{"compound": "MgZnSc6Ti8N16", "space_group": "P222, #16", "method": "r²SCAN, for the best-conducting or the mean polarisation", "energy of the lowest plasmon for the best-conducting or the mean polarisation [eV]": 1.70}